At the N12 level, RhTeS2 [C2/m] (+2.4% biaxial strain in the (001) plane, other dimensions held) shows a DOS within ~0.2 eV of E_F of 0.331 states/eV per atom, an average electron speed at the Fermi level of 5.550 10⁵ m/s, an E_strained − E_unstrained of 13.13 meV atom⁻¹ and an avg. in-plane stress (+ = tension) of 4.417 GPa.
According to r2SCAN, Ta2CrCo [I4/mmm] has a DOS within ~0.4 eV of E_F of 0.581 states/eV per atom, a spin polarization near the Fermi level of 43.89 % and a largest atomic spin magnetic moment of 1.397 μ_B.
At the PBEsol level, BiSeO [I4/mmm, tetragonal] shows a volume per atom of 20.3 A^3/atom.
According to HSE06, Ti4ZnInN2 [P-6m2, hexagonal] has a c33 of 275.6 GPa, a c44 of 109.5 GPa, a polycrystalline Poisson's ratio ν (Hill average) of 0.216, an isotropic aggregate V_P of 6.995 km/s, a transverse elastic wave velocity in the polycrystal of 4.210 km/s and an elastic Debye temperature θ_D of 581.0 K.
At the r2SCAN level, ordered GaP0.8Sb0.2 [Cm, monoclinic] shows an enthalpy of formation of -0.43 eV per atom.
At the r2SCAN level, W2Co [I4/mcm, tetragonal] shows an enthalpy of formation of 0.10 eV per atom.
At the LDA level, Mo3In [P4/mmm, tetragonal] shows a DOS within ~0.2 eV of E_F of 0.686 states/eV per atom and an average electron speed at the Fermi level of 3.194 10⁵ m/s.
At the r2SCAN level, Na3HF2 [P-3m1, trigonal] shows a calculated E_g (direct) of 5.923 eV.